Calculations on a neutral He interstitial in Rh3Si2 (P-3m1) (under -1% of biaxial strain in the (0001) plane, 30-atom cell, Si-rich) with r²SCAN (remark: doubtful: it includes the strain energy of another functional's geometry) yield an E_f of 2.09 eV. Experiment gives PbTe (cubic, Fm-3m) an electron affinity of 4.6 eV (298 K). With SCAN, we obtain for the (001) surface of rock-salt PbTe (Fm-3m) (19.3 Å film) a conduction band minimum below the vacuum level of 3.61 eV. With PBEsol, we obtain for the As(P) defect in hexagonal Nb2CP (P63/mmc) (1 of 8 replaced) a density of states within about 0.4 eV of the Fermi energy of 0.341 states/eV per atom. As measured, bulk InP (zinc blende, F-43m) has a band gap of 1.34 eV (300 K). Calculations on the (1 1 0) surface of InP (thickness t = 4.2 Å) with r²SCAN yield a calculated bandgap energy of 2.10 eV. With PBE+D3(BJ), we obtain for a neutral Sb vacancy (site 2 of 3) in BiSb3S2Te4 (Cm) (30-atom cell, from the pure elements) an E_f of 1.95 eV. Calculations on the neutral V(Se) defect (site 2 of 3) in trigonal TaMoSe3Te (P3m1) (24-site supercell) with rVV10 (remark: doubtful: the average over energy may be far from the value at the Fermi level itself, and can even change the other way) yield a density of states within about 0.4 eV of the Fermi energy of 0.501 states/eV per atom. Calculations on the (11-20) surface of Al2AsSb (R3m) (12.7 Å film) with HSE06 yield a calculated E_g^dir of 1.885 eV. With MACE-MPA-0+D3(BJ) (machine-learned potential), we obtain for wurtzite GaSb (P63mc) a mean atomic volume of 28.6 Å^3/atom. With PBE, we obtain for a two-dimensional (2D) nanosheet of BiSbSeTe2 (remark: doubtful) a valence band maximum below the vacuum level of 5.23 eV. With r²SCAN, we obtain for the (0 1 0) surface of orthorhombic NbW3 (Cmmm) (thickness t = 4.5 Å) a density of states within about 0.2 eV of the Fermi energy of 0.879 states/eV per atom. With PBE, we obtain for a two-dimensional (2D) nanosheet of Mo4SSeTe6 a density of states within about 0.4 eV of the Fermi energy of 0.350 states/eV per atom. With HSE03, we obtain for trigonal MgMnMo2N4 (P-3m1) a calculated bandgap energy of 0.00 eV.